First-principles data

With MACE-MPA-0+D3(BJ) (machine-learned potential), we obtain for Sn2HfSiO8 (Immm, no. 71) a K_0 of 202 GPa.